Within optB88-vdW, neutral hafnium on the platinum site (Hf_Pt) in Hf₆PtSn (Pm3̄, cubic) (32-atom cell) is found to have a density of states within about 0.4 eV of the Fermi level of 1.119 states/eV per atom.

An aluminum dopant on a zinc site (Al_Zn) in La₆Ru₂Zn (C2/m, monoclinic) (1 in 4) was studied in SOGGA, where its density of states within about 0.4 eV of the Fermi level equals 1.017 states/eV per atom.

Within rev-vdW-DF2, a germanium dopant on a silicon site (Ge_Si) (site 2 of 3) in La₂Pt₃NiSi₄ (C222, orthorhombic) (1 in 12) is found to have a density of states within about 0.4 eV of the Fermi level of 0.532 states/eV per atom.

Within TASK, SrMgZn (P31m, trigonal) is found to have a density of states within about 0.4 eV of the Fermi level of 0.699 states/eV per atom.

CsCl-type ruthenium monosilicide (Pm3̄m, cubic) was studied in r2SCAN, where its density of states within about 0.4 eV of the Fermi level equals 0.135 states/eV per atom.

Within PBEsol, a neutral gallium-site vacancy (V_Ga) (site 3 of 5) in Y₃TiGa₁₂ (P4/mmm, tetragonal) (32-atom cell) is found to have a density of states within about 0.4 eV of the Fermi level of 0.409 states/eV per atom.

Within r2SCAN, Co₃CuAl₄ (P2/m, monoclinic) is found to have a density of states within about 0.4 eV of the Fermi level of 0.472 states/eV per atom.

MnFe₂Al (Fm3̄m, cubic) was studied in LDA (remark: not the ground state), where its density of states within about 0.4 eV of the Fermi level equals 1.117 states/eV per atom, its spin polarisation near the Fermi level equals 68.20 % and its largest spin moment on one atom equals 2.497 μB.

Within rev-vdW-DF2, a neutral silicon-site vacancy (V_Si) (9-fold site) in HfMoSi₄ (P4/mmm, tetragonal) (24-atom cell) is found to have a density of states within about 0.4 eV of the Fermi level of 0.398 states/eV per atom.

Mg4HfZrPb2 (P4/mmm) was studied in HISS, where its density of states within about 0.4 eV of the Fermi level equals 0.368 states/eV per atom and its energy of mixing from Mg2HfPb and Mg2ZrPb in the P4/mmm structure equals -0.453 meV/atom.

Within vdW-DF2, a platinum dopant on a cobalt site (Pt_Co) (site 2 of 3) in Ti₆Co₅Cu (Immm, orthorhombic) (1 in 10) is found to have a density of states within about 0.4 eV of the Fermi level of 1.193 states/eV per atom, a spin polarisation near the Fermi level of 15.55 %, a net spin moment of the cell of 7.113 μB and a largest spin moment on one atom of 0.888 μB.

Neutral calcium on the copper site (Ca_Cu) (5-fold site) in CaCu₂P₂ (P4/nmm, tetragonal) (30-atom cell) was studied in r2SCAN, where its density of states within about 0.4 eV of the Fermi level equals 0.239 states/eV per atom.